Compound; Case; Theory; Remark; Result
BH3 adsorbed on Ru(0001) precovered with 1.3 hfac per nm²; 1.59 nm² cell, hfac: hexafluoroacetylacetonate; optB88-vdW//rev-vdW-DF2; the same calculation in rev-vdW-DF2 missed its lab check on clean surfaces; adsorption energy E_ads (negative = bound) -2.83 eV
m-HfO2; Sr(Hf)-Nb(Hf) associate, energetically preferred configuration in each charge state; DFT-HSE06; "the supercell may bias an open shell's anisotropy; not checked against measurements"; "change in charged-state formation energy at E_F = VBM, q = -2, hydrostatic ΔV/V = -1.5% 238 meV; change in charged-state formation energy at E_F = VBM, q = -2, hydrostatic ΔV/V = +1.5% -225 meV; E_form(ε_biax = -2%) − E_form(ε_biax = 0), (001) plane, q = -2, E_F = E_V 642 meV; E_form(ε_biax = +2%) − E_form(ε_biax = 0), (001) plane, q = -2, E_F = E_V -567 meV; change in defect formation energy at -1% strain under uniaxial stress along [100], charge state -2, Fermi level at the VBM 150 meV; change in defect formation energy at +1% strain under uniaxial stress along [100], charge state -2, Fermi level at the VBM -156 meV"
the aqueous cleavage of the Ga-N bond of GaF2(H2O)-NHGa(OH)2(H2O) (a cluster model of GaN) by HF2⁻; 3 further explicit waters, etchant at 1 mol/L, a path on which the metal first binds the new group; ωB97M-V/SMD//B3LYP-D4; "this method missed its lab check; rough, as its top isn't a saddle; the metal has fewer neighbors than in many solids, so may react far more easily than its film; the metal may hold too few waters; ωB97M-V's barriers on metals are below measured ones; forms with a further bridge, which can be much lower, were left out"; "gas-phase electronic contribution to ΔG‡ at 25 °C 66.7 kJ mol⁻¹; implicit solvation contribution to the free energy barrier at 25 °C 3.2 kJ mol⁻¹; ΔZPE‡ at 25 °C -10.3 kJ mol⁻¹; finite-temperature enthalpy correction to the Gibbs free energy barrier (without ZPVE) at 25 °C 2.6 kJ mol⁻¹; entropic contribution (−TΔS‡) to the Gibbs free energy of activation at 25 °C -5.8 kJ mol⁻¹"
freestanding graphene; recoil ejection of C from the surface, C recoil of 22.07 eV, one trajectory, polar 25° from the outward normal, azimuth random among open directions, the C being the highest atom with 3 bonds to surface C atoms, 3.91 nm² cell, 0 K; r2SCAN molecular dynamics; -; "force pulling the C atom back toward the surface at 35.94 fs 0.58 eV/Å; force pulling the C atom back toward the surface at 44.63 fs 0.26 eV/Å"